Calculated properties

Calculations on tetragonal Zn3La2Ca (P4/mmm, tetragonal) with r²SCAN+SOC yield a density of states within about 0.4 eV of the Fermi level of 0.776 states/eV per atom.

With GGA-PBEsol, we obtain for monoclinic Nb2FeTe3S3 (Cm, monoclinic) a magnetic moment of 0.26 μB per atom.

With r²SCAN, we obtain for trigonal Ga3InN2As2 (P3m1, trigonal) a lowest optical phonon at the zone centre (negative if imaginary) of 34.68 cm⁻¹.

With r²SCAN, we obtain for a neutral In vacancy (V_In) (site 2 of 4) in monoclinic In5ZnTe8 (C2, monoclinic) (supercell size: 28 atoms) a mean outward shift of the defect site's first shell of neighbours of -0.272 Å and a largest shift of a host atom of 0.379 Å.

With PBE0@PBE, we obtain for a freestanding sheet of monoclinic Bi2Sb2STe5 (Cm, monoclinic) (2-layer slab) an electron affinity of 4.10 eV.

Calculations on the (10-10) trigonal Nb6C5N surface (P-31m, trigonal) (4.6-Å-thick slab) with r²SCAN yield a surface energy of 3.39 J/m².

With PET-OMat-S (machine-learned potential), we obtain for P on the As site (P_As) (3-fold site) in rhombohedral As4Se3 (R-3m, rhombohedral) (1 of 28 replaced) (remark: doubtful: it includes the strain energy of another functional's geometry) a substitution energy of 0.23 eV.

With MACE-MPA-0 (machine-learned potential), we obtain for a neutral native Sc interstitial (Sc_i) in rhombohedral GaSc2Y2N5 (R-3m, rhombohedral) (30-atom supercell, referenced to the pure elements) (remark: doubtful: the cell, or its vacuum, may be too small for this result) a formation energy of 1.05 eV.

With r²SCAN, we obtain for hexagonal Zn6Mg6Ca (P6/mmm, hexagonal) a volume of 18.6 Å³ per atom.

With HSE, we obtain for Cl on the Se site (Cl_Se) (site 2 of 2) in orthorhombic La4SbSe3 (Pmmm, orthorhombic) (1 of 12 replaced) a substitution energy of 1.11 eV.

Calculations on a neutral Mg-on-Ag antisite in BaMgAgGa (R3m) (32-atom cell, from the pure elements) with MACE-MPA-0 (machine-learned potential) yield a formation energy of 0.46 eV.

Calculations on a neutral Pt vacancy (V_Pt) (site 2 of 4) in tetragonal BiPt9Hf2 (P4/mmm, tetragonal) (24-atom supercell, referenced to the pure elements) with r²SCAN yield a formation energy of 2.03 eV.